Computed values

At the ωB97X-D3(BJ) level, gaseous AsF2⁻ (singlet, anion of: arsenic difluoride) shows a center-to-ligand As-F separation of 1.823 Å and a F–As–F angle of 94 degrees.